{"compound": "initially bare Pd(111), after adsorbing 15.3 Cl per nm²", "system": "reaction HCl(g) → Cl(surface) + 1/2 H2(g), 0.79 nm² cell", "method": "rev-vdW-DF2//r2SCAN+rVV10", "remark": "r2SCAN+rVV10 missed its lab check; a rebuilt layer, which a real surface needn't reach; its electronic state is in doubt; r2SCAN+rVV10's magnetism here may be an artefact", "mean differential reaction energy over the range from zero to this coverage [eV]": -0.23}
{"compound": "initially unpassivated iridium (111) surface with oxygen adsorbed to an areal density of 7.9 atoms/nm²", "system": "reaction 1/2 O2(g) → O(surface), simulation cell with a 0.76 nm² cross-section parallel to the surface", "method": "r2SCAN+rVV10", "remark": "this method missed its lab check", "mean differential reaction energy over the range from zero to this coverage [eV]": -1.80, "mean ΔE_rxn from 5.2 nm⁻² up to this coverage [eV]": -1.60}
{"compound": "initially adsorbate-free p(2×2) buckled-dimer Si0.5Ge0.5(100), bearing 6.5 adsorbed O atoms per nm²", "system": "reaction O(g) → O(surface), simulation cell with a 1.23 nm² cross-section parallel to the surface", "method": "RPBE//r2SCAN+rVV10", "remark": "r2SCAN+rVV10 missed its lab check on metals; a rebuilt layer, which a real surface needn't reach; one random arrangement of the alloy", "mean differential reaction energy over the range from zero to this coverage [eV]": -6.50}
{"compound": "initially unpassivated GaAs(110) with bromine adsorbed to an areal density of 11.8 atoms/nm²", "system": "reaction HBr(g) → Br(surface) + 1/2 H2(g), simulation cell with a 1.35 nm² cross-section parallel to the surface", "method": "rev-vdW-DF2//r2SCAN+rVV10", "remark": "r2SCAN+rVV10 missed its lab check on metals; a rebuilt layer, which a real surface needn't reach", "mean differential reaction energy over the range from zero to this coverage [eV]": -0.83}
{"compound": "rearranged form of amorphous Al2O3 with OH, after replacing 3.6 OH per nm² by Cl", "system": "reaction OH(surface) + HCl(g) → Cl(surface) + H2O(g), 1.11 nm² cell", "method": "HSE06//r2SCAN+rVV10", "remark": "not checked against measurements; a rebuilt layer, which a real surface needn't reach; one patch of a glass that a learned potential made", "mean differential reaction energy over the range from zero to this coverage [eV]": -0.22, "mean ΔE_rxn from 1.8 nm⁻² up to this coverage [eV]": -0.10}
{"compound": "initially bare Ag(111), after adsorbing 1.2 F per nm²", "system": "reaction HF(g) → F(surface) + 1/2 H2(g), 0.86 nm² cell", "method": "rev-vdW-DF2//r2SCAN+rVV10", "remark": "r2SCAN+rVV10 missed its lab check", "mean differential reaction energy over the range from zero to this coverage [eV]": 0.16}
{"compound": "rearranged form of α-cristobalite SiO2(101) with NH2, after replacing 2.5 NH2 per nm² by F", "system": "reaction NH2(surface) + 1/2 F2(g) → F(surface) + 1/2 N2(g) + H2(g), 1.63 nm² cell", "method": "RPBE//r2SCAN+rVV10", "remark": "not checked against measurements; the surface is metastable, as it has a lower form", "mean differential reaction energy over the range from zero to this coverage [eV]": -2.83}
{"compound": "rearranged form of bare C54-TiSi2(001), after adsorbing 15.3 S per nm²", "system": "reaction H2S(g) → S(surface) + H2(g), 1.57 nm² cell", "method": "r2SCAN+rVV10", "remark": "not checked against measurements; a rebuilt layer, which a real surface needn't reach", "mean differential reaction energy over the range from zero to this coverage [eV]": -1.26}